Calculated properties

compound & symmetry & case & theory & remark & average DOS within approximately ±0.4 eV of the Fermi level [states/eV per atom] \\
\hline
PtNi3CuAl3 & P4mm, tetragonal & Ag_Pt defect, 1 out of 4 & OFR2 & - & 0.419 \\
TaW2S4Se2 & - & Sb_Ta defect in a sheet, 1 out of 5 & optB86b-vdW & - & 0.263 \\
ZrPt3Al2 & P6_3/mmc, hexagonal & - & optPBE-vdW & - & 0.433 \\
LaB8 & P6/mmm, hexagonal & - & HSE & - & 0.282 \\
V9W4 & R-3m, rhombohedral & neutral v_W defect (16-fold site), 52-atom supercell & GGA-PBEsol & - & 1.002 \\
La3Pt4Zn4 & C2/m, monoclinic & Cd_Zn defect, 1 out of 12 & N12 & - & 0.544 \\
Ti2Ni3Cu & P-3m1, trigonal & neutral Ni_Ti defect, 36-atom supercell & GGA-PBEsol & doubtful: a reported test of magnetic order or of stability may not show what is said of it & 0.801 \\
Sc2Ni6B & Fm-3m & - & GGA-PBEsol & doubtful: the average over energy may be far from the value at the Fermi level itself, and can even change the other way & 0.481 \\